DFT results

paired Sc_Al and O_N substituents at the 180° DW on (11-20) in wz-AlN, armchair wall between inversion domains, defect charge +1, coordinates (0.333, 0.667, 0) and (-0.333, 0.333, 0) referred to the nonpolar parent cell, one complex in 107 Å² of wall by r2SCAN+rVV10 -> shortest Sc bond length at the most stable site at the domain wall 1.98 Å, Bader charge of Sc at its most stable site at the domain wall 1.90 e, shortest O bond length at the most stable site at the domain wall 1.86 Å, Bader charge of O at its most stable site at the domain wall -1.72 e, distance from Sc to its nearest bonded neighbour in the preferred domain 2.01 Å, q_Bader(Sc) in the preferred domain 1.90 e